gaseous V(OMe), name: methoxovanadium / r2SCAN-D4//ωB97X-D3(BJ) (remark: not checked against measurements) / vertical IE 6.78 eV / adiabatic ionization energy 6.50 eV / vertical electron affinity (VEA) 0.45 eV / EA_adiab 0.47 eV / negative-ion vertical detachment energy 0.51 eV
zinc blende indium antimonide (space group F-43m, cubic), Mg_{In}, at the chemical-potential limit giving the lowest formation energy, Δμ(Mg) = -0.82 eV, Δμ(In) = -0.41 eV (elemental references) / r2SCAN+rVV10 with HSE06 band edges + a hydrogenic model with r2SCAN's band mass (remark: an unsure finite-size correction; not checked against measurements) / formation energy at the VBM for charge state 0 0.64 eV
a-Si3N4 with 4.3 NH2/nm² and 4.3 NH/nm², surface N atom (bonded to 3 Si, and to Hf of the adsorbate; 2.1 Å below the adsorbate-free surface's top heavy atom) beside the adsorbed product of the step N-H* + HfCl4 → N-HfCl3* + HCl, at a coverage of 0.86/nm² / HSE06 ΔSCF on r2SCAN+rVV10 geometries (remark: its lab check passed, but had no case like this; one small patch, and a learned potential made the glass; the surface is metastable, as it has a lower form; the product may have lower forms) / N 1s core-electron binding energy (CEBE) from the adsorbate-free substrate's vacuum level on a scale anchored to one measured line 401.75 eV / N 1s core-level shift with respect to the substrate line 0.68 eV
non-crystalline In–Ga–Zn oxide with [In]:[Ga]:[Zn] = 1:1:2, O atom (neighbours Ga at 1.88 Å (which has 4 O), Zn at 1.99 Å (5 O), Zn at 2.18 Å (4 O), In at 2.23 Å (6 O); 2.59 Å from the defect) at interstitial H (charge -1; as H on metal; nearest metals Zn at 1.7 Å, In at 2.1 Å, Zn at 2.3 Å, Ga at 2.6 Å and In at 3.2 Å) / LAK on r2SCAN geometries (remark: such values missed their lab check; a learned potential made the glass; usually not the lowest form at this charge) / ¹⁷O quadrupole coupling C_Q (eQV_zz/h) 2.75 MHz / η_Q 0.76
α-cristobalite SiO2(101) with a single-silanol density of 4.9 nm⁻², band of the rock of CH3 bonded to N (mixed with the bend of OH bonded to Si; umbrella of CH3 bonded to Si; the highest in wavenumber of 4 such; one mode per cell) at the reacting site after the step O-H* + SiMe2(NMe2)2 → O-SiMe2(NMe2)* + HNMe2, slab model with a cell area of 1.6 nm² / r2SCAN+rVV10 (remark: not checked against measurements; the product may have lower forms) / surface-normal component of the infrared intensity per cell 9.0 km/mol
low-density amorphous InGaZnO4 (5.24 g/cm³), O atom (of a hydroxyl; neighbours Ga at 1.96 Å (which has 4 O), Zn at 2.04 Å (5 O), In at 2.52 Å (6 O); H at 0.984 Å; 0.98 Å from the defect) at interstitial H (charge +1; as a hydroxyl; nearest metals Ga at 2.4 Å, Zn at 2.5 Å, In at 2.9 Å, Zn at 2.9 Å and Zn at 3.0 Å) / HSE06 ΔSCF on r2SCAN geometries (remark: a learned potential made the glass; includes a lasting rearrangement of the glass; without the cell's charged background, about 0.2 eV higher per unit of positive charge) / O 1s XPS binding energy shift vs. the mean over O atoms in the defect-free film 1.82 eV
4H-silicon carbide, P_{C}, 2a site, 4-fold coordinated by Si, average neighbour distance 1.89 Å, at the chemical potentials giving the lowest formation energy, μ_P = -0.11 eV and μ_C = -0.34 eV referenced to the elements / r2SCAN with HSE06 band edges + a hydrogenic model with r2SCAN's band mass (remark: not converged with the cell's size; not checked against measurements) / formation energy at the VBM for charge state 0 3.06 eV
antipolar orthorhombic Pbca Hf0.5Zr0.5O2 with a dysprosium cation fraction of 6.25% and a compensating oxygen-vacancy concentration of 1.56% of O sites, 0 GPa, Hf15Zr15Dy2O63 quasirandom supercell, single configuration / r2SCAN (remark: not checked against measurements) / relative energy (polar Pca2_1 phase = 0) -9.2 meV per formula unit
a shorted capacitor of wurtzite Al0.67Sc0.33N (0001) between Al(111) electrodes, 8 cation planes thick, ordered alloy with zigzag chains of the rarer cation, fcc Al strained to fit the film, abrupt single-domain model, with 1/3 O added for each outermost cation at its top interface / LDA on r2SCAN+rVV10 geometries (remark: not checked against measurements; an electrode reconstructed; such voltages were far off in lab checks, mostly with the wrong sign) / V_bi at D = 0 (top electron barrier minus bottom) 0.36 V
SiMe3(NHSiMe3) adsorbed on hydroxylated rutile SnO2(110), with 4.7 terminal OH and 4.7 bridging OH per nm², non-dissociative adsorption, θ = 0.78 nm⁻² / r2SCAN+rVV10 / deformation energy of the surface 0.11 eV / distortion energy of the adsorbate, E_dist,ads 0.05 eV / interaction energy between the deformed adsorbate and the deformed surface -0.96 eV / E_ads,nl (nonlocal dispersion part of the adsorption energy) -0.52 eV
m-HfO2 (111) slab in vacuum (P21/c, 5 cation layers), 5 H2O adsorbed on each surface per 49 Å² cell / r2SCAN+rVV10 (remark: not checked against measurements) / mean Bader charge of the cations in cation layer 1, counted inward from the surface and averaged over the two faces 2.66 e / mean Bader charge of the cations in cation layer 2, counted inward from the surface and averaged over the two faces 2.65 e / mean Bader charge of the cations in cation layer 3, counted inward from the surface and averaged over the two faces 2.65 e
SiO2-on-silicon system with (110) substrate orientation, Si atom (bonded to 4 Si at 2.35 to 2.42 Å; 1.3 Å from the defect's centre; 0.5 Å into the Si from the interface) at an O vacancy (charge 0; 0.6 Å into the amorphous SiO2 from the interface) in a stack / HSE06 (remark: one small model of the interface) / ground-state Si partial charge from intrinsic atomic orbitals -0.17 e